DFT results

Within DFT-r2SCAN, LuO4Ru (space group C2/c) is found to have a volume of 11 Å³/atom.
Al5Gd3Pd (space group P-62m) was studied in DFT-PBE, where its energy of formation equals -0.6 eV/atom.
rubidium beta-gallate (Ga11O17Rb) was studied in DFT-r2SCAN, where its volume equals 12 Å³/atom.
BaGe2S5 (space group Cm) was studied in HSEsol, where its net moment equals 0.0 μB/atom.
Within DFT-r2SCAN, CKO4Ti4 (space group R-3m) is found to have a density of 4.75 g/cm³, a cohesive energy of 6.18 eV/atom and a states at Fermi level of 0.412 per eV per atom.
Within DFT-PBE, Al3I13Pb2 (space group R32) is found to have a volume of 85 Å³/atom.
Within DFT-HSE06, CuGaK2P2 (space group P4_2/m) is found to have an energy of formation of -0.5 eV/atom.
CCl3I6 (space group Cm) (gap: HSE06) was studied in the Bethe-Salpeter equation (on r²SCAN's bands), where its binding energy of the lowest singlet exciton by the Bethe-Salpeter equation equals 0.525 eV and its height of the lowest singlet exciton above the lowest triplet equals 368.6 meV.
ZnFeO2 (space group C2/m) was studied in r²SCAN+U, where its net moment equals 0.0 μB/atom.
Within r²SCAN+rVV10, VCl2·2H2O (space group Cmcm) is found to have a density of 2.50 g/cm³, an energy above competing phases of 31 meV/atom and a cohesive energy of 3.81 eV/atom.
Within r²SCAN+U, MnPd2O6 (space group P2/m) is found to have a density of 6.14 g/cm³ and an energy above competing phases of 38 meV/atom.
ILa2 (space group P6_3/mmc) (no spin) was studied in r²SCAN+rVV10, where its density equals 6.03 g/cm³, its cohesive energy equals 4.06 eV/atom and its states at Fermi level equals 1.985 per eV per atom.
Within DFT-r2SCAN, BNiW (space group Pnma) is found to have a bulk modulus of 336 GPa.
Within r²SCAN+rVV10, (H3O)2Sr(SO4)2 (space group P-3) is found to have a calculated least direct gap of 6.70 eV.
Br5Pb2Rb (space group I4/mcm) was studied in DFT-r2SCAN, where its density equals 5.59 g/cm³, its energy above competing phases equals -13 meV/atom and its cohesive energy equals 2.96 eV/atom.
Within DFT-r2SCAN, F4ORb2Tc (space group P4/mmm) is found to have a largest atomic moment of 1.68 μB and a magnetisation of 0.23 T.